DFT results

Calculations on selenium incorporated on the sulfur sublattice (Se_S) in 2H-WS2 (substituted fraction x = 1/16) with r2SCAN+D3(BJ) yield a ΔE_sub of 0.59 eV.
With r2SCAN+rVV10, we obtain for copper incorporated on the aluminum sublattice (Cu_Al) in Fe2Al3Si in #227 (substituted fraction x = 1/12) a ΔE_sub of 0.63 eV.